Computed values

Sb_Ge at a Ge dangling bond with two Ge and one O back-bonds near the Ge(001)/HfO$_{2}$ interface, d = 0.3 Å into Ge, interface 2: lower Ge(001)/HfO$_{2}$ / HISS (remark: one site in one model; shallow levels aren't counted) / charge state stable for all Fermi levels in the Ge band gap 0.00 e
Ge dangling bond (backed by two Ge and one O) with added O near the interface of GeO2 on Ge(001), z = 0.8 Å into Ge, with z = 0 at interface 1 / TASK (remark: one site in one model; shallow levels aren't counted; a lower structure may be missing; the passivant also bonds to other atoms; its depth differs with its charge) / charge state stable for all Fermi levels in the Ge band gap -1 e